First-principles data

Nb-Mo-Ru-Co compound NbMoRuCo (No. 216), +2.4% uniaxial strain along [111]; r²SCAN; density of states within about 0.2 eV of the Fermi level 0.904 states/eV per atom; mean Fermi velocity 3.135 10⁵ m/s; spin polarisation near the Fermi level 5.60 %; largest spin moment on one atom 1.964 μB
Lu-Pt-Ni compound LuPt2Ni (No. 123); r²SCAN; density of states within about 0.2 eV of the Fermi level 0.580 states/eV per atom; mean Fermi velocity 3.589 10⁵ m/s; spin polarisation near the Fermi level -65.39 %; shear modulus (Hill average) 84.07 GPa; Young's modulus (Hill average) 218.7 GPa; elastic constant C11 261.2 GPa
LuCuO3 (Pm-3m); r²SCAN; density of states within about 0.2 eV of the Fermi level 0.195 states/eV per atom; shear modulus (Hill average) 93.55 GPa; Young's modulus (Hill average) 244.7 GPa; elastic constant C11 393.5 GPa; elastic constant C12 121.8 GPa; elastic constant C44 72.60 GPa
GaAgSTe (No. 156); HSE06+D3(BJ); density of states within about 0.2 eV of the Fermi level 0.356 states/eV per atom
LiRu3C (Pm-3m), on the lattice of LiFe3C; MS-PBEl; density of states within about 0.2 eV of the Fermi level 1.005 states/eV per atom
Ta-Ni-Pt compound Ta6NiPt (No. 200); MS-PBEl; density of states within about 0.2 eV of the Fermi level 0.983 states/eV per atom
Pt-Zn-Pb compound Pt2ZnPb2 (No. 164); TM; density of states within about 0.2 eV of the Fermi level 0.428 states/eV per atom
Cr3C2 (chromium carbide) (No. 63), +1.2% uniaxial strain along [010]; HSE; density of states within about 0.2 eV of the Fermi level 0.397 states/eV per atom; energy relative to the unstrained cell 1.806 meV/atom; uniaxial stress, positive in tension 5.629 GPa
Mg-Zn compound Mg5Zn (No. 38); GGA-PBEsol; density of states within about 0.2 eV of the Fermi level 0.346 states/eV per atom
Ba2CaNbS6 (barium calcium niobium sulfide) (No. 12), at 2 GPa; optPBE-vdW; density of states within about 0.2 eV of the Fermi level 0.685 states/eV per atom
Rb2UBr6 (Fm-3m), +4.5% biaxial strain in the (001) plane, other dimensions held; v2-sregTM (remark: doubtful); density of states within about 0.2 eV of the Fermi level 1.022 states/eV per atom; spin polarisation near the Fermi level 100 %
Ti-Fe-Al compound Ti2Fe3Al (No. 123); DFT-LDA (remark: doubtful: the average over energy may be far from the value at the Fermi level itself, and can even change the other way); density of states within about 0.2 eV of the Fermi level 0.915 states/eV per atom
Ru-Ag-Cu compound Ru2AgCu3 (No. 38), +1.5% uniaxial strain along [001]; GGA-PBEsol; density of states within about 0.2 eV of the Fermi level 1.127 states/eV per atom; energy relative to the unstrained cell 1.421 meV/atom; uniaxial stress, positive in tension 2.157 GPa
Co7Ni2Cu (P3m1), at 12 GPa; r²SCAN; density of states within about 0.2 eV of the Fermi level 0.632 states/eV per atom; spin polarisation near the Fermi level -60.34 %; largest spin moment on one atom 1.812 μB
Ta2TiMoSi4 (Pmm2); GGA-PBEsol; density of states within about 0.2 eV of the Fermi level 0.427 states/eV per atom
HfZr4SiN2 (No. 187), +1.2% biaxial strain in the (0001) plane; HSE12s; density of states within about 0.2 eV of the Fermi level 0.542 states/eV per atom
SrIr4P3 (P4/mmm); optB86b-vdW; density of states within about 0.2 eV of the Fermi level 0.365 states/eV per atom
Rh-Ag-Cu compound RhAgCu2 (No. 25); r²SCAN+rVV10; density of states within about 0.2 eV of the Fermi level 0.673 states/eV per atom
Fe5Sn (P-3m1); GGA-PBEsol; density of states within about 0.2 eV of the Fermi level 0.797 states/eV per atom; spin polarisation near the Fermi level -24.13 %; largest spin moment on one atom 2.429 μB
ZrNiGe2 (zirconium nickel germanide) (No. 129); r²SCAN; density of states within about 0.2 eV of the Fermi level 0.591 states/eV per atom
Zr2TiSe3Te3 (No. 156); DFT-LDA; density of states within about 0.2 eV of the Fermi level 0.377 states/eV per atom
CdLaAu2Zn2 (P-3m1), +2.25% uniaxial strain along [11-20], other dimensions held; r²SCAN; density of states within about 0.2 eV of the Fermi level 0.517 states/eV per atom; energy relative to the unstrained cell 4.786 meV/atom; uniaxial stress, positive in tension 3.131 GPa
Ga3PdPt2YCa2 (No. 38), at 3 GPa; GGA-PBEsol; density of states within about 0.2 eV of the Fermi level 0.532 states/eV per atom
Ba-Ca-Bi compound BaCaBi (No. 129); PBEsol+D3(BJ); density of states within about 0.2 eV of the Fermi level 1.642 states/eV per atom; elastic constant C11 44.33 GPa; elastic constant C12 24.70 GPa; elastic constant C13 20.68 GPa; elastic constant C33 61.50 GPa; elastic constant C44 -9.96 GPa
LaTiAl2O6 (lanthanum titanium aluminum oxide) (No. 123), on the lattice of LaYAl2O6; r²SCAN+rVV10; density of states within about 0.2 eV of the Fermi level 0.139 states/eV per atom; spin polarisation near the Fermi level 100 %; largest spin moment on one atom 1.074 μB
Ba2Ga3Ge (Imm2), on the lattice of Ba2Si3Ge; DFT-LDA; density of states within about 0.2 eV of the Fermi level 0.618 states/eV per atom
Fe-Ga-Tl compound Fe6GaTl (No. 123); HSE; density of states within about 0.2 eV of the Fermi level 0.365 states/eV per atom; spin polarisation near the Fermi level -35.08 %; largest spin moment on one atom 2.977 μB
Ba2TaPbO6 (barium tantalum lead oxide) (No. 123); GGA-PBEsol; density of states within about 0.2 eV of the Fermi level 0.078 states/eV per atom; shear modulus (Hill average) 66.73 GPa; Young's modulus (Hill average) 170.7 GPa; elastic constant C11 284.2 GPa; elastic constant C12 74.19 GPa; elastic constant C13 58.51 GPa
Cr3P4 (Immm); DFT-LDA; density of states within about 0.2 eV of the Fermi level 0.555 states/eV per atom
Ti-W-Al compound TiW2Al6 (No. 21), at 6 GPa; PBEsol+SOC; density of states within about 0.2 eV of the Fermi level 0.771 states/eV per atom
Ta-Nb-W compound TaNbW2 (No. 47); HSE; density of states within about 0.2 eV of the Fermi level 0.614 states/eV per atom; mean Fermi velocity 7.715 10⁵ m/s
Cu2Se3 (copper selenide) (No. 166); HSE06+D3(BJ); density of states within about 0.2 eV of the Fermi level 0.447 states/eV per atom